crystal	space group	system	method	remark	formation energy per atom [eV/atom]	observed
Nb2AsP	Imm2	-	DFT-PBE	-	-0.85	-
ordered Ba$_{0.5}$Ca$_{0.5}$Al$_{2}$PbSi	P3m1, no. 156	1 + 1 superlattice	MACE-MPA-0 (machine-learned potential)	-	-0.16	-
alpha-ThSi2-type LaSi$_{2}$	I4$_{1}$/amd, no. 141	-	PET-MAD-S 1.6 (machine-learned potential)	-	-0.70	formation enthalpy -44.4 kcal/mol (298 K)
Al$_{2}$AsPS$_{4}$Se$_{4}$	P$\bar{4}$, no. 81	2 + 2 superlattice	DFT (LDA)	doubtful: it includes the strain energy of another functional's geometry	-0.45	-
Li$_{2}$CuHgSb$_{2}$	P3m1, no. 156	4 + 4 superlattice	PBEsol+D3(BJ)	doubtful: it includes the strain energy of another functional's geometry	-0.28	-
PdCuSnBi	P3m1	-	DFT (r2SCAN)	-	-0.15	-
Li$_{2}$Ag$_{3}$Au$_{3}$	P$\bar{3}$m1, no. 164	2 + 2 superlattice	DFT-PBEsol	-	-0.26	-
ordered PbHf$_{0.5}$Zr$_{0.5}$O$_{3}$	P4mm, no. 99	2 + 2 superlattice	DFT (r2SCAN)	doubtful: it includes the strain energy of another functional's geometry	-2.82	-